Calculated properties

MoVS$_{3}$Se (space group Pmm2), neutral antisite S on the Se sublattice, 24-atom cell | r2SCAN | average DOS within approximately ±0.4 eV of the Fermi level: 0.490 states/eV per atom
CaAu$_{6}$Si$_{2}$ (space group P4/mmm) | PBEsol | average DOS within approximately ±0.4 eV of the Fermi level: 0.305 states/eV per atom
Cs2IrBr5 (space group P4/mmm) | r2SCAN | average DOS within approximately ±0.4 eV of the Fermi level: 0.610 states/eV per atom | near-E$_{F}$ spin polarization: -26.19 % | largest local magnetic moment (spin contribution): 0.321 μB
Sc4BiAs2 (space group P21/m), neutral Sc vacancy (3-fold site), 28-atom cell | HSE06 | average DOS within approximately ±0.4 eV of the Fermi level: 0.397 states/eV per atom
BaPd$_{2}$Sb$_{2}$ (space group P4/nmm), substitutional As impurity at the Sb site (4-fold site), 1 in 12 | r2SCAN | average DOS within approximately ±0.4 eV of the Fermi level: 0.499 states/eV per atom
TaFe (space group Pm$\bar{3}$m) | r2SCAN | average DOS within approximately ±0.4 eV of the Fermi level: 0.689 states/eV per atom | near-E$_{F}$ spin polarization: 51.27 % | largest local magnetic moment (spin contribution): 1.582 μB
LaHf$_{2}$Zn$_{9}$ (space group R$\bar{3}$m), neutral vacancy on the Zn sublattice (site 2 of 3), 36-atom cell | PBEsol | average DOS within approximately ±0.4 eV of the Fermi level: 0.695 states/eV per atom
Sc2BiSe (space group C2/m) | HSE06 | average DOS within approximately ±0.4 eV of the Fermi level: 0.401 states/eV per atom | modulus of rigidity (Hill average): 45.59 GPa | Hill Young's modulus E$_{H}$: 113.8 GPa | ν$_{VRH}$: 0.248 | isotropic aggregate V$_{P}$: 4.496 km s⁻¹ | S-wave velocity of the polycrystalline material: 2.603 km s⁻¹